Calculations on trigonal Rb₃Li₂NpCl₉ (space group P3̄m1) with r²SCAN+U yield a magnetic moment of 0.20 μB per atom. With r2SCAN, we obtain for orthorhombic Mo₁₃Mn₃ (space group Amm2) a magnetic moment of 0.12 μB per atom. Calculations on monoclinic CsMnInCl₄ (space group P2₁/m) with r²SCAN+U+rVV10 yield a magnetic moment of 0.00 μB per atom. Calculations on Sc3CuS (space group Cmcm) with r2SCAN yield a magnetic moment of 0.00 μB per atom. Calculations on monoclinic Li₃Ce₂ThSe₆ (space group C2/m) with r2SCAN yield a magnetic moment of 0.00 μB per atom. With r2SCAN, we obtain for Sc5Co5Ga (space group Cmcm) a magnetic moment of 0.00 μB per atom. With r2SCAN, we obtain for cubic MgTaNiIr (space group F4̄3m) a magnetic moment of 0.00 μB per atom. Calculations on monoclinic Li₃Ce₂US₆ (space group C2/m) with r2SCAN yield a magnetic moment of 0.00 μB per atom. Calculations on Rb2Zn2F7 (space group Cmmm) with r2SCAN yield a magnetic moment of 0.00 μB per atom. With r2SCAN, we obtain for ScTiPd2 (space group Fm-3m) a magnetic moment of 0.00 μB per atom. With r²SCAN+rVV10, we obtain for SrEuMnSe3 (space group Cmcm) a magnetic moment of 0.00 μB per atom. Calculations on tetragonal LaNiRhGe₂ (space group I4̄m2) with r2SCAN yield a magnetic moment of 0.22 μB per atom. With r²SCAN+U, we obtain for CaTi3O(PO4)3 (space group P21/m) a magnetic moment of 0.05 μB per atom. With r2SCAN, we obtain for orthorhombic Hf₂ZrMn (space group Cmcm) a magnetic moment of 0.00 μB per atom. Calculations on trigonal RbGaVF₆ (space group P312) with r²SCAN+U yield a magnetic moment of 0.00 μB per atom. Calculations on MgMn2Si4O12 (space group C2) with r²SCAN+U yield a magnetic moment of 0.00 μB per atom. Calculations on monoclinic Mg₃FeO₄ (space group C2/m) with r²SCAN+U yield a magnetic moment of 0.00 μB per atom. With r2SCAN, we obtain for rhombohedral CsBe₂PuF₈ (space group R32) a magnetic moment of 0.42 μB per atom. Calculations on tetragonal CaCrRhP₂ (space group I4̄m2) with r2SCAN yield a magnetic moment of 0.00 μB per atom. Calculations on monoclinic Rb₃UI₂Br₆ (space group C2/m) with r²SCAN+U yield a magnetic moment of 0.08 μB per atom. With r2SCAN, we obtain for rhombohedral SrNi₂In (space group R3m) a magnetic moment of 0.17 μB per atom. Calculations on triclinic Mn₂FeAlO₆ (space group P1) with r²SCAN+U yield a magnetic moment of 0.30 μB per atom. With r²SCAN+rVV10, we obtain for K2MnAuS4 (space group Fddd) a magnetic moment of 0.25 μB per atom. With r2SCAN, we obtain for monoclinic Sr₃Ca (space group C2/m) a magnetic moment of 0.00 μB per atom. With r2SCAN, we obtain for cubic MnRu (space group Pm3̄m) a magnetic moment of 1.57 μB per atom. With r²SCAN+U, we obtain for Ba2CaCuV2F14 (space group C2/c) a magnetic moment of 0.15 μB per atom. Calculations on Ba2Pt7O18 (space group P-1) with r2SCAN yield a magnetic moment of 0.00 μB per atom. Calculations on orthorhombic La₂ScZn (space group Imm2) with r2SCAN yield a magnetic moment of 0.00 μB per atom. With r2SCAN, we obtain for Cr2Ni6Ru (space group C2/m) a magnetic moment of 0.00 μB per atom. Calculations on triclinic Na₂AgCeBr₈ (space group P1̄) with r²SCAN+rVV10 yield a magnetic moment of 0.00 μB per atom. With r2SCAN, we obtain for YCo2Ga2B (space group P4/mmm) a magnetic moment of 0.28 μB per atom. With r²SCAN+U, we obtain for monoclinic Na₂Cr(CO₃)(PO₄) (space group P2₁/m) a magnetic moment of 0.00 μB per atom.